{"compound": "bare Co(0001)", "system": "ordered monolayer of the thiol C11H24OS (R-SH → RS* + ½ H2, R = 11-hydroxyundecyl), 3.81 molecules per nm², 1 per cell", "method": "optB88-vdW on rev-vdW-DF2 geometries", "remark": "not checked against measurements; noisy by about 0.05 eV", "φ (uncoated substrate) [eV]": 5.23}
{"compound": "ZrO2 in the tetragonal P42/nmc phase with 6.25% lanthanum and 6.25% tantalum substitution on the cation sublattice", "system": "zero pressure, one Zr28La2Ta2O64 SQS", "method": "r²SCAN+rVV10", "effective number of nearest neighbors of La": 7.8, "mean interatomic distance from La to its bonded neighbors [Å]": 2.413, "effective number of nearest neighbors of Zr": 6.6, "mean interatomic distance from Zr to its bonded neighbors [Å]": 2.152, "effective number of nearest neighbors of Ta": 4.8, "mean interatomic distance from Ta to its bonded neighbors [Å]": 1.950}
{"compound": "Al/F co-doped SrTiO3 perovskite (1 Al replacing Ti and 1 F replacing O per 4 f.u.)", "system": "zero-stress geometry in P4, lowest-energy atomic arrangement found, axes chosen so that apc ≤ bpc ≤ cpc", "method": "DFT-LDA", "remark": "not checked against measurements; omits the quantum motion that keeps real SrTiO3 non-polar; includes local shifts around the defects", "average polar displacement of Ti along a [Å]": 0.000, "mean Ti polar displacement ⟨ub⟩ [Å]": 0.000, "mean Ti polar displacement along the c axis [Å]": 0.085, "polarization estimated from nominal ionic charges [μC/cm²]": 8.3}
{"compound": "amorphous Al2O3 with 7.2 OH per nm²", "system": "reaction Mo(CO)6 → Mo(CO)5* + CO at a full inhibitor layer of 1-octanethiol (bound by OctSH + OH* → C8H17S* + H2O; 4.5 per nm²), less one molecule per cell,, 1.11 nm² cell", "method": "ωB97M-V//r²SCAN+rVV10", "remark": "not checked against measurements; from a constrained structure, not a true saddle; one patch of a glass that a learned potential made; the slab has a lower form", "apparent barrier (transition state vs. separated reactants) [eV]": 3.99, "Ea from the adsorbed state [eV]": 4.46}
{"compound": "reaction Al(iPr-amd)I* → AlI* + iPr-amd* on Al/Ni-terminated NiAl(110)", "system": "iPr-amd: N,N'-diisopropylacetamidinate", "method": "optB88-vdW//rev-vdW-DF2", "remark": "the same calculation in rev-vdW-DF2 missed its lab check; a bond is so stretched that an adsorbate may be little more than its pieces; the saddle has no imaginary mode on a rigid slab; the barrier may be far too high, as the path may not begin at the reactant's lowest pose; DFT didn't follow the whole path", "activation energy from the adsorbed reactant [eV]": 1.01}
{"compound": "a parallel bilayer of H-MoTe2 in AbA BcB stacking", "system": "at -4% biaxial strain, sites lettered from the bottom, anions in capitals", "method": "rev-vdW-DF2 with spin-orbit coupling", "remark": "not checked against measurements", "valence band maximum relative to the vacuum above (at 0.06 of the way from M to K) [eV]": -4.735, "layer 1 character of the valence-band maximum (bottom layer = 1) [%]": 36, "layer 2 character of the valence-band maximum (bottom layer = 1) [%]": 64, "CBM at 0.61 of Γ→K vs. vacuum (top surface) [eV]": -4.080, "layer 1 character of the conduction-band minimum (bottom layer = 1) [%]": 56, "layer 2 character of the conduction-band minimum (bottom layer = 1) [%]": 44}
{"compound": "SiN(C(CH3)(NCH(CH3)2))(CH(CH3)2)/Cu(111)", "method": "rev-vdW-DF2", "shortest adsorbate-to-substrate N–Cu bond distance [Å]": 2.10, "shortest adsorbate-to-substrate Si–Cu bond distance [Å]": 2.21, "longest C-C bond length in the adsorbate [Å]": 1.53, "maximum C–N bond distance in the adsorbate [Å]": 1.49, "intra-adsorbate N–Si bond length [Å]": 1.77}
{"compound": "SiH(GeH3)2-H + HF (Si-H cleavage in water, SiGe cluster model)", "system": "3 additional explicit water molecules, 1 M etchant, associative mechanism", "method": "ωB97M-V/SMD//B3LYP-D4", "remark": "this method missed its lab check; in ωB97M-V/SMD it lies below a neighboring minimum, so is no barrier from that side", "G(TS1) − ΣG(isolated reactants) at 25 °C (Si–F bond formation and 2 H transfers) [kJ mol⁻¹]": 72.1}
{"compound": "CsCl-type IrAl(110) + 1 adsorbed S atom per cell", "system": "slab supercell with a 101 Å² surface area per side", "method": "r2SCAN meta-GGA", "remark": "not checked against measurements; a wider cell would probably scatter more", "fraction of reflected electrons with conserved in-plane wavevector": 0.91, "interband reflection probability of electrons": 0.06}
{"compound": "CaMgPd", "space_group": "Pnma", "system": "DFT-r2SCAN optimised structure, b0 < a0 < c0", "method": "HSE06 + Boltzmann transport with a constant relaxation time", "remark": "the same calculation in r2SCAN missed its lab check on Hall coefficients for a constant mean free path", "initial slope dρ_H/dB of the ordinary Hall resistivity for B ∥ a at 295 K (negative if electron-like) [×10⁻¹⁰ m³/C]": -1.93, "low-field Hall coefficient R0 for H ∥ b at T = 295 K [×10⁻¹⁰ m³/C]": -0.095, "low-field ordinary Hall coefficient RH at 295 K for B ∥ c [×10⁻¹⁰ m³/C]": -0.845, "ordinary ⟨RH⟩ (295 K, B → 0, orientation average) [×10⁻¹⁰ m³/C]": -0.957}
{"compound": "4H-SiC (P63mc) with N on 1.56% of the Si sites (7.6×10²⁰ cm⁻³)", "system": "periodic array of neutral dopants, site beside 4 C (quasi-cubic), at the undoped r2SCAN lattice, site symmetry m, no spin-orbit coupling", "method": "TASK on r²SCAN geometries", "remark": "not checked against measurements; another form is close in energy, and other methods may prefer it", "ΔE_VBM (doped minus undoped, host cores aligned) [eV]": 0.106, "Bloch spectral weight of the VB edge [%]": 76, "N share of the VB edge [%]": 2.7, "exchange splitting of the valence band maximum (minority minus majority spin) [eV]": 0.089, "host-core-aligned shift of the conduction band minimum (CBM) with doping [eV]": 0.008, "Bloch character retained by the conduction band edge [%]": 86}
{"compound": "ZrN", "space_group": "Fm-3m", "system": "F trapped at a vacancy of Zr, F next to 3 Zr and 4 N, including the vacancy's formation, F taken from HF with release of H2, removed Zr referred to the pure element", "method": "r2SCAN meta-GGA", "remark": "not checked against measurements", "E_sol (no ZPE) [eV]": 3.66, "heat of solution with zero-point correction [eV]": 3.63}
{"compound": "formation of Ti(CH3)* and an adsorbed chlorine atom from Ti(CH3)Cl* on silicon-terminated C49-type TiSi2(021) (Miller indices for a < c < b)", "method": "optB88-vdW//rev-vdW-DF2", "remark": "this method puts whole depositions too far uphill", "reaction energy for separately adsorbed reactants and products [eV]": 0.30}
{"compound": "MgAg2In", "space_group": "Fm-3m", "method": "r²SCAN+SOC", "remark": "not checked against measurements; the lattice has imaginary phonons at 295 K in one or more functionals", "squared Drude plasma energy [eV²]": 58.7}
{"compound": "one In adatom on free-standing monolayer h-BN with a four-atom hole (one N and its three neighbours) whose 6 rim atoms each carry one H", "system": "at its adsorption site", "method": "r²SCAN+rVV10", "remark": "this method missed its lab check", "vertical distance from the sheet midplane [Å]": 2.82}
{"compound": "Ir", "space_group": "Fm-3m", "system": "vacancy on the Ir sublattice at the (111) intrinsic SF", "method": "r2SCAN meta-GGA", "relaxation volume Ω_rel in the bulk-like region distant from the fault [Å³]": -5.4}